{"compound": "the gas-phase dissociative ionization e⁻ + Si(NMe2)(OMe)2 → Si(OMe)2⁺ + NMe2 + 2 e⁻", "method": "PBE0-D3(BJ)//ωB97X-D3(BJ)", "remark": "not checked against measurements", "Eth (thermochemical, 0 K) [eV]": 10.39}
{"compound": "gas-phase negative ion formation via e⁻ + GeF2(NH2) → GeF(NH2) + F⁻", "method": "CCSD(T)//ωB97X-D3(BJ)", "remark": "not checked against measurements", "Eth (thermochemical, 0 K) [eV]": -0.23}
{"compound": "gas-phase negative ion formation via e⁻ + RhH2F → RhHF + H⁻", "method": "PBE0-D3(BJ)//ωB97X-D3(BJ)", "remark": "not checked against measurements; a species has a lower, rearranged form", "Eth (thermochemical, 0 K) [eV]": 2.06}
{"compound": "gas-phase DEA reaction HfCl3(NH2) + e⁻ → HfCl2(NH2)⁻ + Cl", "method": "r2SCAN-D4//ωB97X-D3(BJ)", "remark": "not checked against measurements", "Eth (thermochemical, 0 K) [eV]": 4.53}
{"compound": "appearance of H⁺ from gaseous CH2Br2 under electron impact (co-products: CHBr2 + 2 e⁻)", "method": "r2SCAN-D4//ωB97X-D3(BJ)", "Eth (thermochemical, 0 K) [eV]": 17.49}
{"compound": "CF3⁻ formation through loss of neutral CH2OH in DEA to gaseous CF3CH2OH", "system": "parent molecule: 2,2,2-trifluoroethanol", "method": "r2SCAN-D4//ωB97X-D3(BJ)", "remark": "not checked against measurements", "Eth (thermochemical, 0 K) [eV]": 2.22}
{"compound": "gas-phase dissociative ionization e⁻ + TiCpF2 → TiCpF⁺ + F + 2 e⁻", "method": "ωB97M-V//ωB97X-D3(BJ)", "remark": "not checked against measurements", "Eth (thermochemical, 0 K) [eV]": 12.53}
{"compound": "gas-phase dissociative ionization e⁻ + HfEt(NMe2)2 → HfEt(NMe2)⁺ (rearranged) + NMe2 + 2 e⁻", "method": "r2SCAN-D4//ωB97X-D3(BJ)", "remark": "not checked against measurements", "Eth (thermochemical, 0 K) [eV]": 9.51}
{"compound": "gas-phase dissociative ionization e⁻ + SiHMeCl2 → SiHMeCl⁺ + Cl + 2 e⁻", "method": "PBE0-D3(BJ)//ωB97X-D3(BJ)", "remark": "not checked against measurements", "Eth (thermochemical, 0 K) [eV]": 12.04}
{"compound": "appearance of Br⁺ from gaseous SnCl3Br under electron impact (co-products: SnCl3 + 2 e⁻)", "method": "B2GP-PLYP-D3(BJ)//ωB97X-D3(BJ)", "remark": "not checked against measurements", "Eth (thermochemical, 0 K) [eV]": 14.67}
{"compound": "the gas-phase dissociative electron attachment e⁻ + OsH3 → OsH2⁻ + H", "method": "B2GP-PLYP-D3(BJ)//ωB97X-D3(BJ)", "remark": "not checked against measurements", "Eth (thermochemical, 0 K) [eV]": 1.59}
{"compound": "reaction (CF3)2CHOH(g) + e⁻ → (CF3)2COH⁺(g) + H⁻(g) + e⁻", "system": "parent molecule: hexafluoroisopropanol", "method": "PBE0-D3(BJ)//ωB97X-D3(BJ)", "remark": "not checked against measurements", "Eth (thermochemical, 0 K) [eV]": 12.07}
{"compound": "electron-impact ion-pair formation from gas-phase IrCl(NH2) yielding IrCl⁺ and NH2⁻", "method": "ωB97M-V//ωB97X-D3(BJ)", "remark": "not checked against measurements; a ground state's spin is unsure", "Eth (thermochemical, 0 K) [eV]": 11.72}
{"compound": "ionizing electron collision that splits a free NiCl molecule to give Cl + Ni⁺ + 2e", "method": "ωB97M-V//ωB97X-D3(BJ)", "remark": "not checked against measurements; the double hybrid and the other functionals disagree; an electronic state is unsure", "Eth (thermochemical, 0 K) [eV]": 11.50}
{"compound": "the gas-phase dissociative ionization e⁻ + GaCl2(OMe) → GaCl2⁺ + OCH3 + 2 e⁻", "method": "B2GP-PLYP-D3(BJ)//ωB97X-D3(BJ)", "remark": "not checked against measurements", "Eth (thermochemical, 0 K) [eV]": 11.81}
{"compound": "e + SiFClBrI → Br + SiFClI+ + 2e (dissociative ionization, gas phase)", "method": "r2SCAN-D4//ωB97X-D3(BJ)", "remark": "not checked against measurements", "Eth (thermochemical, 0 K) [eV]": 11.76}
{"compound": "gas-phase dissociative electron attachment e⁻ + ZnCpCl → ZnCl⁻ + Cp", "method": "PBE0-D3(BJ)//ωB97X-D3(BJ)", "remark": "not checked against measurements", "Eth (thermochemical, 0 K) [eV]": 0.75}
{"compound": "the gas-phase dissociative ionization e⁻ + MnF4 → MnF3⁺ + F + 2 e⁻", "method": "ωB97M-V//ωB97X-D3(BJ)", "remark": "not checked against measurements", "Eth (thermochemical, 0 K) [eV]": 14.18}
{"compound": "the gas-phase ion-pair formation e⁻ + CuHCl → CuCl⁺ + H⁻ + e⁻", "method": "PBE0-D3(BJ)//ωB97X-D3(BJ)", "remark": "not checked against measurements", "Eth (thermochemical, 0 K) [eV]": 10.84}
{"compound": "reaction ReO3Cl(g) + e⁻ → ReO2Cl⁺(g) + O⁻(g) + e⁻", "method": "PBE0-D3(BJ)//ωB97X-D3(BJ)", "remark": "not checked against measurements", "Eth (thermochemical, 0 K) [eV]": 14.27}
{"compound": "gas-phase negative ion formation via e⁻ + PtCl(CO) → Pt(CO) + Cl⁻", "method": "B2GP-PLYP-D3(BJ)//ωB97X-D3(BJ)", "remark": "not checked against measurements; includes a large, rough spin-orbit shift", "Eth (thermochemical, 0 K) [eV]": -0.53}
{"compound": "the gas-phase dissociative electron attachment e⁻ + FeCl2(CO)2 → FeCl(CO)2 + Cl⁻", "method": "PBE0-D3(BJ)//ωB97X-D3(BJ)", "remark": "not checked against measurements; a ground state's spin is unsure", "Eth (thermochemical, 0 K) [eV]": -0.24}
{"compound": "gas-phase dissociative ionization e⁻ + HfCl3(OiPr) → HfCl3⁺ + OiPr + 2 e⁻", "method": "ωB97M-V//ωB97X-D3(BJ)", "remark": "not checked against measurements", "Eth (thermochemical, 0 K) [eV]": 13.24}
{"compound": "the gas-phase dissociative electron attachment e⁻ + NS → N + S⁻", "method": "ωB97M-V//ωB97X-D3(BJ)", "remark": "not checked against measurements", "Eth (thermochemical, 0 K) [eV]": 2.76}